Computed values

r2SCAN+rVV10//rev-vdW-DF2 run on the reaction cyclo[C(CH(CH3)2)CH(O)CHC(CH3)CHCH]* + O* → cyclo[C(CH(CH3)2)CH(O)CHC(CH2)CHCH]* + OH* on Ru(0001) (remark: not checked against measurements) finished: ΔE_rxn (species adsorbed separately) = 0.13 eV
r2SCAN+rVV10//rev-vdW-DF2 run on CH3CH2C(C)O* → CH3CHC(C)O* + H* on Mo(321) (remark: not checked against measurements) finished: ΔE_rxn (species adsorbed separately) = -0.33 eV